DFT results

Task: estimate the DFT (PBEsol) result for the (11-20) surface of ScZnInO4 in R3m (3.4 Å film).
Answer: E_vac − E_VBM 6.0 eV

Q: What does PBE+SOC give for a (0001)-oriented surface of rhombohedral antimony (3.7 Å thick)?
A: The E_vac − E_VBM is 5.0 eV.